Calculated properties

crystal & symmetry & system & theory & formation energy [eV per atom] \\
\hline
PdNaSb & F$\bar{4}$3m & - & DFT-r2SCAN & -0.36 \\
LiLuNiSn & F-43m & - & r²SCAN+rVV10 & -0.61 \\
LiNa$_{2}$PO$_{4}$ & I$\bar{4}$ & - & r²SCAN+rVV10 & -2.46 \\
MoTe$_{2}$O$_{7}$ & Pmn2$_{1}$ & - & r²SCAN+rVV10 & -1.48 \\
TiTeSe & P-3m1 & - & r²SCAN+rVV10 & -1.07 \\
K2LaO(AsO4) & Pna21 & - & DFT-r2SCAN & -2.33 \\
AuRa & Cmcm & - & DFT-r2SCAN & -0.70 \\
ZnIrMgLi & F$\bar{4}$3m & - & DFT-PBEsol & -0.30 \\
InAg$_{2}$Sm & Fm$\bar{3}$m & - & DFT-r2SCAN & -0.42 \\
Pd$_{5}$Mg$_{2}$LiB$_{2}$ & P4/mbm & - & DFT-r2SCAN & -0.44 \\
Bi2Sb2SI2 & C2/m & - & r²SCAN+D4 & -0.22 \\
ThLi$_{2}$F$_{6}$ & Fm$\bar{3}$m & - & DFT-r2SCAN & -3.69 \\
Al$_{2}$PbI$_{2}$Br$_{6}$ & C2/m & - & rev-vdW-DF2 & -0.95 \\
Al$_{4}$P$_{2}$S$_{3}$ & Cmc2$_{1}$ & - & DFT-HSE06 & -0.98 \\
ZnBa$_{2}$TeO$_{6}$ & R$\bar{3}$m & - & DFT-r2SCAN & -2.21 \\
ThTlCsCl$_{6}$ & F$\bar{4}$3m & - & r²SCAN+rVV10 & -2.23 \\
Li$_{2}$SbTe$_{9}$ & P$\bar{3}$m1 & - & r²SCAN+rVV10 & -0.28 \\
SrRb$_{2}$P$_{2}$O$_{7}$ & C2/c & - & DFT-r2SCAN & -2.72 \\
AlGaO$_{3}$ & R$\bar{3}$ & - & DFT-HSE06 & -2.54 \\
Cu$_{3}$Se$_{2}$S & Amm2 & - & DFT-r2SCAN & -0.24 \\
In$_{2}$AcLa$_{5}$ & P4/mmm & - & DFT-PBEsol & -0.30 \\
RuLaP & Pnma & - & BEEF-vdW & -0.91 \\
AlMg$_{4}$NaP$_{4}$ & C2/m & no spin & DFT-r2SCAN & -0.77 \\
YCsTe$_{2}$ & R3m & - & r²SCAN+rVV10 & -1.66 \\